Computed values

Nb2CN (No. 51)
functional: PBEsol
V/N: 11 Å³/atom